PET-MAD-S 1.6 (machine-learned potential) gives Ru2HfP2 in I4/mmm, No. 139 a K_0 of 204 GPa.